Calculated properties

ordered Hg1.5Cd0.5In1.5Ga1.5Sn2P7 (#5)
functional: r2SCAN+rVV10
bulk modulus: 73 GPa

SnSe4 (I-42d)
functional: HSE06
calculated band gap: 1.46 eV

YW2MoO8 (P2/c), (111) surface
functional: r2SCAN+U
adsorption energy of H on an anion: 0.18 eV

Zr2Si(2 1 1) surface (#140)
functional: r2SCAN
work function: 4.00 eV